DFT results

When an O atom (bonded to 1 In and 2 Ga; 3.93 Å from the defect) at an O vacancy holding two H (charge +2; as one H on metal and a hydroxyl; the missing O was bonded to 2 In and 1 Zn; nearest metals In at 2.0 Å, In at 2.3 Å, Zn at 2.7 Å, Ga at 3.4 Å and Ga at 3.6 Å) in InGaZnO$_4$ (amorphous) is calculated with LAK on r2SCAN geometries (remark: such values missed their lab check; a learned potential made the glass; the structure isn't a minimum in HSE06), the ¹⁷O quadrupole coupling constant (C_Q) is 3.86 MHz.
When an O atom (bonded to 1 Ga and 3 Zn at 1.81 to 2.04 Å) in amorphous In-Ga-Zn oxide (In:Ga:Zn = 1:3:2) (defect-free, quenched sample 4) is calculated with HSE06 on r2SCAN geometries (remark: such values missed their lab check; a learned potential made the glass; the sign means little, as η is near 1), the ¹⁷O quadrupole coupling constant (C_Q) is 2.74 MHz.
We ran LAK on r2SCAN geometries on an O atom (of a hydroxyl; neighbours Ga at 1.83 Å (which has 4 O), In at 2.16 Å (6 O); H at 1.004 Å; 1.0 Å from the defect) at interstitial H (charge +1; as a hydroxyl; nearest metals Ga at 2.3 Å, Ga at 2.5 Å, Ga at 2.6 Å, In at 2.7 Å and In at 3.5 Å) in amorphous oxide with a metal composition of In:Ga:Zn = 2:2:1 (remark: such values missed their lab check; a learned potential made the glass; includes a lasting rearrangement of the glass) and found that its ¹⁷O quadrupole coupling constant (C_Q) is 5.30 MHz and its asymmetry η$_Q$ of the quadrupole coupling tensor is 0.72.
When an O atom (bonded to 2 In, 1 Ga and 1 Zn; 3.27 Å from the defect) at an O vacancy holding two H (charge +2; as one H on metal and a hydroxyl; the missing O was bonded to 1 In, 1 Ga and 2 Zn; nearest metals In at 1.8 Å, Zn at 2.0 Å, Zn at 2.2 Å, Ga at 2.4 Å and Zn at 3.6 Å) in amorphous In-Ga-Zn oxide (In:Ga:Zn = 2:1:1) is calculated with LAK on r2SCAN geometries (remark: such values missed their lab check; a learned potential made the glass), the ¹⁷O quadrupole coupling constant (C_Q) is -3.10 MHz.